Computed values

chalcopyrite copper gallium telluride, temperature: 600, bands: hse06, carriers: holes, doping: 19 by AMSET without the carriers' screening of phonons (r2SCAN's bands fitted to HSE06's, with spin-orbit coupling) -> hole mobility at 600 K (AMSET) 113 cm² V⁻¹ s⁻¹, μh (AMSET, 600 K, second-best axis) 111 cm² V⁻¹ s⁻¹, polar optical phonon (POP) fraction of intrinsic hole scattering at 600 K 89 %, hole POP scattering rate at 600 K (undoped crystal) 31.4 per ps, AMSET-calculated mobility at 600 K for a hole concentration of 10¹⁹ cm⁻³ 80 cm² V⁻¹ s⁻¹, p-type conductivity at p = 10¹⁹ cm⁻³ and 600 K (AMSET) 129 S/cm
BeCd3Se4 (P-43m, No. 215) by r2SCAN -> net spin moment 0.00 μB per atom
AsInSe (Pnma, No. 62) by HSE06 with spin-orbit coupling where it matters, at 300 K -> density of states effective mass for electrons mde with the HSE06 hybrid functional 0.40 m_e
silicon disulfide (SiS2) (P2_1/c, No. 14) by r2SCAN+rVV10 -> phonon thermal conductivity κph in the direction where it is highest, from the Boltzmann equation with r2SCAN at 300 K 2.94 W/m-K
PtSe (P42/mmc) by r2SCAN -> κL along a at 300 K (BTE, r2SCAN) 39.62 W/m-K, lattice thermal conductivity along the b axis at 300 K (BTE, r2SCAN) 39.62 W/m-K, κph ∥ c (300 K, BTE, r2SCAN) 34.49 W/m-K, Λ50 at 300 K (phonon BTE, r2SCAN) 180.0 nm, κL (avg., isotopically pure, 300 K, r2SCAN-BTE) 38.91 W/m-K, 4-phonon to total scattering rate ratio for heat-carrying modes (phonon BTE, r2SCAN, 300 K) 8.8 %
vanadium pentoxide (V2O5) (C2/m, No. 12) by r2SCAN+rVV10 -> net spin moment 0.00 μB per atom
Ca2N4SrW (Pbca, No. 61) by r2SCAN -> shear elastic modulus 40 GPa, E-modulus 103 GPa
Li2S4SnZn (Pmn2_1, No. 31) by a fit to the RPA's screening (on r2SCAN's bands) -> screening parameter 1.21 Å⁻¹
La2O4Zn (Pnma, No. 62) by r2SCAN -> enthalpy of formation -3.07 eV/atom
Al2MoO6 (P4_2/mnm, No. 136) by r2SCAN's bands fitted to HSE06's (with spin-orbit coupling) -> E_CBM − E_VBM of the bands used (HSE06+SOC) 2.34 eV
BN3Zr4 (R-3m, No. 166) by r2SCAN -> shear elastic modulus 149 GPa, E-modulus 367 GPa
wurtzite-derived zinc silicon nitride by MPB, on r2SCAN with the gap of HSE06 -> minimum pitch between two waveguides at 1550 nm 2218 nm
inverse Heusler CoFe2Ga by r2SCAN -> incompressibility 173 GPa
Cd2OZr3 (P4_132, No. 213), (110) facet by r2SCAN+rVV10 -> E_vac − EF 3.87 eV
AsCuSiTi (P4/nmm, No. 129), (111) facet by PBEsol -> E_vac − EF 4.49 eV
CoNbV (Cmcm, No. 63), wavelength: 555, thickness: 200 by r2SCAN, from the optical spectrum -> plasma frequency ωp of the free electrons 2.04 eV
Nb2Ni3Se8 (Pbam, No. 55), temperature: 300, bands: hse06, carriers: electrons, doping: 19 by AMSET without the carriers' screening of phonons (r2SCAN's bands fitted to HSE06's, with spin-orbit coupling) -> n-type carrier mobility at 300 K computed with AMSET 364 cm² V⁻¹ s⁻¹, AMSET electron mobility along the second-best axis at 300 K 292 cm² V⁻¹ s⁻¹, fraction of electron scattering due to polar phonons in the pure crystal at 300 K 90 %, inverse electron lifetime due to polar phonons in the impurity-free crystal at 300 K 9.4 per ps, electron drift mobility μ computed using AMSET at a carrier density of 10¹⁹ cm⁻³ and 300 K 178 cm² V⁻¹ s⁻¹, AMSET n-type conductivity at 300 K for n = 10¹⁹ cm⁻³ 285 S/cm
Pb(OH)I (Pnma) by r2SCAN -> computed electronic band gap 3.24 eV
Lu2HgO4 (C2/m) by Boltzmann equation in the hybrid HSE06 -> κC/(κP + κC) at 300 K (phonon BTE, HSE06) 11.00 %, anisotropy factor κ_lat(max)/κ_lat(min) at T = 300 K from the BTE with the HSE06 hybrid functional 1.41, κL along the lowest-κL direction (HSE06, 300 K) 2.80 W/m-K, HSE06-BTE average phonon linewidth normalized by frequency at 300 K 3.10 %, HSE06-BTE ⟨κl⟩ at 300 K 3.35 W/m-K
TcNi6Ga (P4/mmm) by r2SCAN -> theoretical density 9.60 g/cm3, E_compound − E_competing phases 60 meV atom⁻¹, cohesive energy 4.73 eV/atom, N(EF) 0.72 per eV per atom
BaGa2Rh2 (Fddd, No. 70) by r2SCAN -> enthalpy of formation -0.75 eV/atom
Zr2ZnAs (P4/nmm) by r2SCAN -> mean atomic volume 21.7 Å³ per atom
MgSeTeZn (R3m, No. 160) by r2SCAN+rVV10 -> theoretical density 4.51 g/cm3, E_compound − E_competing phases 38 meV atom⁻¹, cohesive energy 3.14 eV/atom
CoTa8 (I4/mmm, No. 139) by r2SCAN+rVV10 (remark: the magnetic order is undecided) -> net spin moment 0.04 μB per atom
La2N (R-3m, No. 166) by LDA -> enthalpy of formation -1.04 eV/atom
Cl4Sr (P-1, No. 2) by Boltzmann equation in the hybrid HSE06 -> mean fractional phonon linewidth ⟨Γ/ω⟩ at T = 300 K from HSE06 10.3 %
Y2GeAs (Cmcm) by phonons alone in r2SCAN, at 300 K -> conduction-electron mean free path at 300 K calculated with r2SCAN plus any correction for spin-orbit interaction 7.3 nm, phonon-limited electrical resistivity at 300 K (r2SCAN, including any spin-orbit correction) 56.49 uOhm cm
Ti(SeO3)2 (P21/c) by r2SCAN -> theoretical density 3.95 g/cm3, E_compound − E_competing phases -55 meV atom⁻¹, cohesive energy 4.59 eV/atom
CrB-type scandium monosilicide (Cmcm, No. 63) by PBEsol -> shear elastic modulus 74 GPa, E-modulus 182 GPa
GeMgNa2O4 (Pc, No. 7) by phonons at Γ and the response to a field (r2SCAN) -> zero-frequency dielectric constant ε(0) given to AMSET 5.4, effective PO phonon energy ħω_PO 63 meV
Ag2GaInSe2Te2 (C2, No. 5), (001) facet by r2SCAN+rVV10 -> specific surface energy 0.65 J/m^2
Au2Si2Y (I4/mmm, No. 139), wavelength: 633, thickness: 10 by PBEsol -> CIELAB yellow-blue coordinate b* -1, chroma in the L*a*b* color space 1, solar absorptivity of a planar surface 43 %, visible light transmittance of a film 10 nm thick 22 %, energy width of the hyperbolic regime 0.00 eV, ΔR between polarizations at 633 nm 2 points